Task: estimate the r²SCAN result for AgIn [P21/m].
Answer: permittivity at 633 nm (ε1) -24 and permittivity at 633 nm (ε2) 21

Task: estimate the r²SCAN result for AuAg$_2$PdMg$_4$ [R$\bar{3}$m].
Answer: permittivity at 633 nm (ε1) -13 and permittivity at 633 nm (ε2) 12

Task: estimate the r2SCAN+rVV10 result for InSnSe [P-3m1].
Answer: permittivity at 633 nm (ε1) 15 and permittivity at 633 nm (ε2) 2.9

Task: estimate the r²SCAN result for CrFe4Pd [F-43m].
Answer: permittivity at 633 nm (ε1) -2.3 and permittivity at 633 nm (ε2) 22

Task: estimate the r²SCAN result for Zn$_5$Au$_7$ [C2/m].
Answer: permittivity at 633 nm (ε1) -16 and permittivity at 633 nm (ε2) 12

Q: What does r²SCAN give for PtY$_2$ [Pnma]?
A: The permittivity at 633 nm (ε1) is 0.93 and the permittivity at 633 nm (ε2) is 19.

Q: What does r²SCAN give for BaAu2Zn2 [P4/nmm]?
A: The permittivity at 633 nm (ε1) is -9.4 and the permittivity at 633 nm (ε2) is 15.

Task: estimate the r²SCAN result for CoRhPd [Cmcm].
Answer: permittivity at 633 nm (ε1) -14 and permittivity at 633 nm (ε2) 34

Q: What does r2SCAN+rVV10 give for alpha-gold monoselenide [C2/m]?
A: The permittivity at 633 nm (ε1) is 2.8 and the permittivity at 633 nm (ε2) is 11.

Q: What does r²SCAN give for Mo$_2$Ti$_2$C$_3$ [C2/m]?
A: The permittivity at 633 nm (ε1) is 5.4 and the permittivity at 633 nm (ε2) is 24.

Q: What does r²SCAN give for Pd$_2$P [Pnma]?
A: The permittivity at 633 nm (ε1) is -3.2 and the permittivity at 633 nm (ε2) is 20.

Task: estimate the r²SCAN result for CaPtGa [P63/mmc].
Answer: permittivity at 633 nm (ε1) -10 and permittivity at 633 nm (ε2) 13

Q: What does r²SCAN give for NbPt6Zn [P4/mmm]?
A: The permittivity at 633 nm (ε1) is 11 and the permittivity at 633 nm (ε2) is 32.

Q: What does r²SCAN give for Ti2NbNi2 [P4/mbm]?
A: The permittivity at 633 nm (ε1) is 0.60 and the permittivity at 633 nm (ε2) is 24.

Task: estimate the r²SCAN result for GaPt$_2$CaGe [P4/nmm].
Answer: permittivity at 633 nm (ε1) -15 and permittivity at 633 nm (ε2) 17

Q: What does r²SCAN give for Cr$_5$B$_3$ [I4/mcm]?
A: The permittivity at 633 nm (ε1) is 1.2 and the permittivity at 633 nm (ε2) is 19.